First-principles data

Q: What does our DFT code (r²SCAN) give for SnSe, doped with 10^17.4 cm⁻³ Na, grown at 610 °C with anion share 1?
A: The log10 hole carrier concentration (cm-3) is 20.24, the base-10 logarithm of the compensating charge per cubic centimeter is 14.77 and the dopant supersaturation is -0.657 eV.

Task: estimate the VASP (PBEsol with hybrid band edges) result for 4H-SiC, doped with 10^18.1 cm⁻³ Al, grown at 1600 °C with anion share 1.
Answer: log10 hole carrier concentration (cm-3) 15.95, acceptor ionisation energy 0.354 eV, base-10 logarithm of the compensating charge per cubic centimeter 13.36 and dopant supersaturation -0.916 eV

Q: What does VASP (PBEsol) give for WS2 with 8% WSe2, doped with 10^17.4 cm⁻³ Nb, grown at 650 °C with anion share 0.75?
A: The log10 hole carrier concentration (cm-3) is 17.12, the acceptor ionisation energy is 0.107 eV and the dopant supersaturation is -1.18 eV.

Q: What does VASP (PBEsol with hybrid band edges) give for a crystal of GaSb grown at anion share 0.7 and a temperature of 500 °C, with zinc doping of 10^20.1 per cm³?
A: The log10 hole carrier concentration (cm-3) is 20.10, the log₁₀ solid solubility (cm⁻³) is 20.20 and the dopant supersaturation is -0.0498 eV.

Task: estimate the VASP (PBEsol with hybrid band edges) result for nitrogen-doped ZnSe with a dopant concentration of 10^19.55 cm⁻³, grown at 700 °C with anion share 0 and a hydrogen partial pressure of 10^0 bar.
Answer: log10 hole carrier concentration (cm-3) 15.15 and base-10 logarithm of the compensating charge per cubic centimeter 17.27

Q: What does our DFT code (r²SCAN) give for AlSb, doped with 10^19.3 cm⁻³ Be, grown at 900 °C with anion share 0.6?
A: The log10 hole carrier concentration (cm-3) is 19.30, the log₁₀ solid solubility (cm⁻³) is 20.04 and the dopant supersaturation is -0.366 eV.

Q: What does VASP (PBEsol with hybrid band edges) give for gallium-doped silicon with a dopant concentration of 10^19.1 cm⁻³, grown at 700 °C under a hydrogen partial pressure of 10^−2.5 bar and subsequently annealed at 400 °C?
A: The log10 hole carrier concentration (cm-3) is 19.10, the base-10 logarithm of the compensating charge per cubic centimeter is 13.45, the log₁₀ solid solubility (cm⁻³) is 18.90 and the dopant supersaturation is 0.0756 eV.

Task: estimate the HSE (25% exact exchange, 33% in cubic BN) defect energies in mass action result for a crystal of BAs grown at anion share 0.2 and a temperature of 900 °C, with beryllium doping of 10^18.78 per cm³.
Answer: log10 hole carrier concentration (cm-3) 18.78 and dopant supersaturation -0.130 eV

Q: What does our DFT code (r²SCAN) give for a crystal of Cu2O grown at anion share 1 and a temperature of 950 °C, with nitrogen doping of 10^18 per cm³?
A: The log10 hole carrier concentration (cm-3) is 20.35, the base-10 logarithm of the compensating charge per cubic centimeter is 16.54 and the dopant supersaturation is 0.266 eV.

Q: What does our DFT code (r²SCAN) give for WS2, doped with 10^20.7 cm⁻³ Nb, grown at 1100 °C with anion share 0.55?
A: The log10 hole carrier concentration (cm-3) is 20.70 and the dopant supersaturation is -0.0198 eV.

Q: What does our DFT code (r²SCAN) give for Si, doped with 10^19 cm⁻³ Al, grown at 1000 °C?
A: The log10 hole carrier concentration (cm-3) is 19.00, the acceptor ionisation energy is 0.0334 eV and the dopant supersaturation is -0.171 eV.

Q: What does our DFT code (r²SCAN) give for (Mg, Ag)-codoped CuAlO2 (10^20.7 and 10^17.4 cm⁻³, respectively) grown at 1100 °C and a hydrogen partial pressure of 10^−0.5 bar with anion share 1 and copper share 1 (remark: hydrogen from H2 or its compound with the anion, whichever gives it the lower chemical potential)?
A: The log10 hole carrier concentration (cm-3) is 19.57 and the dopant supersaturation is -0.438 eV.

Task: estimate the VASP (PBEsol with hybrid band edges) result for a crystal of CuI grown at anion share 0.8 and a temperature of 100 °C, with lithium doping of 10^17.9 per cm³.
Answer: log10 hole carrier concentration (cm-3) 18.24, acceptor ionisation energy 0.150 eV and base-10 logarithm of the compensating charge per cubic centimeter 14.42

Q: What does our DFT code (r²SCAN) give for a crystal of SnS grown at anion share 0 and a temperature of 500 °C, with sodium doping of 10^19.6 per cm³?
A: The log10 hole carrier concentration (cm-3) is 19.65, the acceptor ionisation energy is 0.00141 eV, the base-10 logarithm of the compensating charge per cubic centimeter is 15.04 and the dopant supersaturation is -0.283 eV.

Task: estimate the DFT code (r²SCAN) result for 900 °C-grown Ge with 10^20.5/cm³ Ga doping.
Answer: log10 hole carrier concentration (cm-3) 20.50

Q: What does VASP (PBEsol with hybrid band edges) give for as-grown diamond (C) with 10^19.7 cm⁻³ B doping (growth temperature 1300 °C)?
A: The log10 hole carrier concentration (cm-3) is 17.65, the log₁₀ solid solubility (cm⁻³) is 18.87 and the dopant supersaturation is 0.433 eV.

Task: estimate the DFT code (r²SCAN) result for CdTe, doped with 10^17.2 cm⁻³ P, grown at 1000 °C with anion share 0.2.
Answer: log10 hole carrier concentration (cm-3) 17.72, acceptor ionisation energy 0.0498 eV and dopant supersaturation -1.14 eV

Q: What does VASP (PBEsol with hybrid band edges) give for a crystal of GaP with zinc doping of 10^17.7 per cm³, thermally annealed at 500 °C following 700 °C growth at anion share 0.2 under hydrogen at 10^−2 bar?
A: The log10 hole carrier concentration (cm-3) is 17.62, the base-10 logarithm of the compensating charge per cubic centimeter is 14.47 and the dopant supersaturation is -0.246 eV.

Task: estimate the VASP (PBEsol) result for GaAs–GaP alloy (50% GaP) doped with Be to 10^18.3 cm⁻³, grown at 1000 °C, anion share 0.6 and a hydrogen partial pressure of 10^−1 bar, with a post-growth anneal at 550 °C.
Answer: log10 hole carrier concentration (cm-3) 18.23, base-10 logarithm of the compensating charge per cubic centimeter 15.13 and dopant supersaturation -1.01 eV

Task: estimate the VASP (PBEsol) result for a crystal of BP with beryllium doping of 10^18 per cm³, thermally annealed at 575 °C following 1100 °C growth at anion share 0.35 under hydrogen at 10^−3 bar.
Answer: log10 hole carrier concentration (cm-3) 17.83, acceptor ionisation energy 0.0710 eV and dopant supersaturation -0.655 eV

Task: estimate the DFT code (r²SCAN) result for GaSe, doped with 10^17.6 cm⁻³ Cd, grown at 750 °C with anion share 0.9.
Answer: log10 hole carrier concentration (cm-3) 17.18, base-10 logarithm of the compensating charge per cubic centimeter 13.46, log₁₀ solid solubility (cm⁻³) 17.65 and dopant supersaturation -0.0184 eV

Q: What does VASP (PBEsol with hybrid band edges) give for CuInSe2 grown at 370 °C (anion share 1, Cu share 0.9) with Be at a doping level of 10^15 cm⁻³?
A: The log10 hole carrier concentration (cm-3) is 16.16, the acceptor ionisation energy is 0.0386 eV, the base-10 logarithm of the compensating charge per cubic centimeter is 19.61 and the dopant supersaturation is -0.570 eV.

Task: estimate the VASP (PBEsol with hybrid band edges) result for GaP, doped with 10^19.3 cm⁻³ Be, grown at 900 °C with anion share 0.35.
Answer: log10 hole carrier concentration (cm-3) 19.04, acceptor ionisation energy 0.0392 eV, log₁₀ solid solubility (cm⁻³) 20.15 and dopant supersaturation -0.141 eV

Task: estimate the DFT code (r²SCAN) result for cadmium-doped GaAs containing 25 mol% AlAs, with a dopant concentration of 10^18.55 cm⁻³, grown at 400 °C and anion share 0.5.
Answer: log10 hole carrier concentration (cm-3) 18.27 and dopant supersaturation 0.128 eV